Simulation summary

| formula | system | functional | remark | equilibrium length of the newly formed Al-F bond in the optimized product structure [Å] | equilibrium length of the newly formed O-H bond in the optimized product structure [Å] |
|---|---|---|---|---|---|
| fluorinated α-Al2O3(0001), with 15.3 bridging F per nm² | etch step *AlF3 + *O + HF(g) + HF(g) → *AlF3-F + *O-H + HF(g) (HF splitting its H-F bond over AlF3 and O, with a second HF as the proton's relay), simulation cell with a 1.37 nm² cross-section parallel to the surface | r²SCAN+rVV10 | a surface atom is also pulled from its site | 1.62 | 0.97 |